With r²SCAN, we obtain for a neutral Ti-on-Zr antisite (site 1 of 2) in a sheet of Zr2TiPdTe8 (36-atom cell) a height between the outermost atoms of 3.644 Å, a mean outward shift of the defect site's first shell of neighbours of -0.097 Å and a largest shift of a host atom of 0.114 Å.
With HSE06, we obtain for a neutral V$_{Mg}$ center in a sheet of MgSn$_{3}$O$_{4}$ (32-atom cell) a height between the outermost atoms of 2.559 Å, a mean outward shift of the defect site's first shell of neighbours of 0.180 Å and a largest shift of a host atom of 0.418 Å.
With r²SCAN, we obtain for a neutral V$_{Ti}$ center in a sheet of ZrTi$_{2}$SnSe$_{8}$ (24-atom cell) a height between the outermost atoms of 4.392 Å, a mean outward shift of the defect site's first shell of neighbours of -0.139 Å and a largest shift of a host atom of 0.700 Å.
Calculations on a 2D form of B$_{2}$S$_{2}$O$_{9}$ in C2, no. 5 (3 layers) with HSE06+D3 (remark: doubtful: the cell may not be fully relaxed) yield a height between the outermost atoms of 24.40 Å and a mean spacing of the layers of 8.629 Å.
Calculations on a (10-10) film of GaF3 (about 7 Å thick, with H for the outermost F) with PBEsol yield a height between the outermost atoms of 8.134 Å and a distance from a replaced site to the nearest atom of the rest of the film of 1.516 Å.
Calculations on a 2D form of HBiSe$_{2}$O$_{6}$ in Cmc2$_{1}$, no. 36 (1 layer) with rVV10 yield a height between the outermost atoms of 5.849 Å, a lattice constant a of 5.785 Å and a lattice constant b of 6.824 Å.
With PBEsol, we obtain for a neutral V$_{O}$ center (2-fold site) in a sheet of copper sulfate (24-atom cell) a height between the outermost atoms of 3.189 Å, a mean outward shift of the defect site's first shell of neighbours of -0.117 Å and a largest shift of a host atom of 0.259 Å.
Calculations on a neutral Mo$_{Ta}$ center in a sheet of TaMoSe$_{4}$ (36-atom cell) with r²SCAN yield a height between the outermost atoms of 3.321 Å, a mean outward shift of the defect site's first shell of neighbours of -0.033 Å and a largest shift of a host atom of 0.069 Å.